{"formula": "SnPt₃S₈", "case": "nanosheet", "xc": "TASK", "IP [eV]": 6.52}
{"formula": "WMoS₂Te₂", "case": "nanosheet", "xc": "rev-vdW-DF2", "remark": "doubtful", "IP [eV]": 4.59}
{"formula": "Hf₃S₄Se₂", "sg": "P31m", "case": "nanosheet, 3L", "xc": "vdW-DF3-opt2", "remark": "doubtful", "IP [eV]": 6.07}
{"formula": "KCaAs(100) surface", "sg": "P4/nmm", "case": "5.1 Å thick film", "xc": "HSE03", "IP [eV]": 2.71}